{"compound": "Ir3Co", "space_group": "Pmmm", "method": "PBEsol", "DOS within ~0.4 eV of EF [states/eV per atom]": 1.120, "spin polarisation of the electronic states near the Fermi level [%]": -6.53, "largest local spin magnetic moment μ_spin [μ_B]": 1.197}
{"compound": "H2CuSeO5", "space_group": "P-1", "system": "neutral H monovacancy (V_H) (site 2 of 2), 36-site supercell", "method": "PBEsol+D3(BJ)", "remark": "doubtful", "calculated widest DOS gap near the Fermi level EF [eV]": 1.515, "calculated gap between the highest occupied and lowest unoccupied levels [eV]": 0.327}
{"compound": "NbTe2", "space_group": "P-6m2", "system": "atomically thin sheet, number of layers: 3", "method": "HSEsol", "DOS within ~0.2 eV of EF [states/eV per atom]": 0.785}
{"compound": "FeCo6Ga3 (010)", "space_group": "P21/m", "system": "film thickness 8.0 Å", "method": "HSE06", "magnetization M [Bohr magnetons per atom]": 1.4}